Computed values

Calculations on Rb2In3Re5O20 [C2/c] with r2SCAN yield a mean surface energy of the equilibrium shape of 0.14 J/m², a share of the equilibrium shape on its main form of face of 32 %, a flatness of the equilibrium shape of 1.03, an elongation of the equilibrium shape of 1.1, a sphericity of the equilibrium shape of 0.91 and a formation energy of a 5 nm particle of -1.746 eV per atom.
With r2SCAN+rVV10, we obtain for the Cs-Au-In compound Cs2AuIn6 [I4/mmm] a mean surface energy of the equilibrium shape of 0.27 J/m², a share of the equilibrium shape on its main form of face of 56 %, a flatness of the equilibrium shape of 2.59, an elongation of the equilibrium shape of 1, a sphericity of the equilibrium shape of 0.79 and a formation energy of a 5 nm particle of -0.159 eV per atom.
With r2SCAN+rVV10, we obtain for CsK2Mg3F9 (cesium potassium magnesium fluoride) [Cmcm] a mean surface energy of the equilibrium shape of 0.34 J/m², a share of the equilibrium shape on its main form of face of 62 %, a flatness of the equilibrium shape of 3.3, an elongation of the equilibrium shape of 1.03, a sphericity of the equilibrium shape of 0.68 and a formation energy of a 5 nm particle of -3.528 eV per atom.
Calculations on Sn6In4Zn2Ba7Br2 [R-3m] with r2SCAN+rVV10 yield a mean surface energy of the equilibrium shape of 0.30 J/m², a share of the equilibrium shape on its main form of face of 73 %, a flatness of the equilibrium shape of 4.75, an elongation of the equilibrium shape of 1, a sphericity of the equilibrium shape of 0.62 and a formation energy of a 5 nm particle of -0.806 eV per atom.
With r2SCAN+rVV10, we obtain for the Cs-Ti-W-In compound CsTi4W6In4 [P4/mmm] a mean surface energy of the equilibrium shape of 0.84 J/m², a share of the equilibrium shape on its main form of face of 60 % and an elongation of the equilibrium shape of 1.
With r2SCAN+rVV10, we obtain for AgAsSe2 [C2/c] (remark: with most of the surface rearranged) a mean surface energy of the equilibrium shape of 0.43 J/m², a share of the equilibrium shape on its main form of face of 29 %, a flatness of the equilibrium shape of 1.02, an elongation of the equilibrium shape of 1.37, a sphericity of the equilibrium shape of 0.93 and a formation energy of a 5 nm particle of -0.058 eV per atom.
With r2SCAN, we obtain for TaNi12In2Te2 (tantalum nickel indium telluride) [I4mm] a mean surface energy of the equilibrium shape of 0.73 J/m², a share of the equilibrium shape on its main form of face of 71 %, a flatness of the equilibrium shape of 4.92, an elongation of the equilibrium shape of 1, a sphericity of the equilibrium shape of 0.63 and a formation energy of a 5 nm particle of -0.052 eV per atom.
With r2SCAN, we obtain for RbSc2Hf2N5 [R-3m] a mean surface energy of the equilibrium shape of 0.91 J/m², a share of the equilibrium shape on its main form of face of 57 %, a flatness of the equilibrium shape of 2.17, an elongation of the equilibrium shape of 1, a sphericity of the equilibrium shape of 0.76 and a formation energy of a 5 nm particle of -1.688 eV per atom.
With r2SCAN+rVV10, we obtain for KInTe2 (potassium indium telluride) [I4/mcm] a mean surface energy of the equilibrium shape of 0.36 J/m², a share of the equilibrium shape on its main form of face of 40 %, a flatness of the equilibrium shape of 1, an elongation of the equilibrium shape of 1.74, a sphericity of the equilibrium shape of 0.92 and a formation energy of a 5 nm particle of -0.784 eV per atom.
With r2SCAN, we obtain for YAG (yttrium aluminium garnet) [Ia-3d] (remark: with most of the surface rearranged) a mean surface energy of the equilibrium shape of 1.72 J/m², a flatness of the equilibrium shape of 1, an elongation of the equilibrium shape of 1, a sphericity of the equilibrium shape of 0.95 and a formation energy of a 5 nm particle of -3.430 eV per atom.
Calculations on Sc11Tl2B20 (scandium thallium boride) [P-6m2] with r2SCAN yield a mean surface energy of the equilibrium shape of 0.88 J/m², a share of the equilibrium shape on its main form of face of 77 %, a flatness of the equilibrium shape of 6.35, an elongation of the equilibrium shape of 1 and a formation energy of a 5 nm particle of -0.683 eV per atom.
With r2SCAN, we obtain for Co6Gd2Ba2Si6I [I4/mmm] a mean surface energy of the equilibrium shape of 0.44 J/m², a share of the equilibrium shape on its main form of face of 79 %, a flatness of the equilibrium shape of 7.43, an elongation of the equilibrium shape of 1, a sphericity of the equilibrium shape of 0.52 and a formation energy of a 5 nm particle of -0.626 eV per atom.
Calculations on Ca2MoTc2O12 (calcium molybdenum technetium oxide) [C2/c] with r2SCAN yield a mean surface energy of the equilibrium shape of 0.29 J/m², a share of the equilibrium shape on its main form of face of 55 %, a flatness of the equilibrium shape of 1.2, an elongation of the equilibrium shape of 1.54 and a formation energy of a 5 nm particle of -2.163 eV per atom.
With r2SCAN+rVV10, we obtain for Ag13Te [P3] a mean surface energy of the equilibrium shape of 0.57 J/m², a share of the equilibrium shape on its main form of face of 61 %, a flatness of the equilibrium shape of 3.18, an elongation of the equilibrium shape of 1, a sphericity of the equilibrium shape of 0.72 and a formation energy of a 5 nm particle of 0.117 eV per atom.
Calculations on Hf5Tl2Te2 (hafnium thallium telluride) [I4/mmm] with r2SCAN+rVV10 yield a mean surface energy of the equilibrium shape of 0.74 J/m², a share of the equilibrium shape on its main form of face of 61 %, a flatness of the equilibrium shape of 3.1, an elongation of the equilibrium shape of 1, a sphericity of the equilibrium shape of 0.74 and a formation energy of a 5 nm particle of -0.158 eV per atom.
Calculations on L12 Pt3V with r2SCAN yield a mean surface energy of the equilibrium shape of 2.05 J/m², a share of the equilibrium shape on its main form of face of 61 %, a flatness of the equilibrium shape of 1, an elongation of the equilibrium shape of 1, a sphericity of the equilibrium shape of 0.93 and a formation energy of a 5 nm particle of -0.279 eV per atom.